Simulation summary

| Crystal | System | Theory | Remark | Initial-state O 1s binding-energy shift (relative to its element's mean in the defect-free film) [eV] | Initial-state O 1s binding-energy shift (relative to the same atom without the defect) [eV] |
|---|---|---|---|---|---|
| amorphous InGaZnO4 | O atom (bonded to 1 In, 1 Ga and 1 Zn; 3.60 Å from the defect) at interstitial H (charge -1; as a hydroxyl; nearest metals Zn at 2.3 Å, Ga at 2.5 Å, Zn at 2.8 Å, Ga at 2.9 Å and Ga at 3.2 Å) | r²SCAN | not checked against measurements; a learned potential made the glass; it may ionize in a larger cell; metals trap two of the electrons, and in HSE06 such forms are almost never as stable as charge +1; includes a lasting rearrangement of the glass; without the cell's charged background, about 0.2 eV higher per unit of positive charge; with the core hole its sign may differ | -0.18 | -0.19 |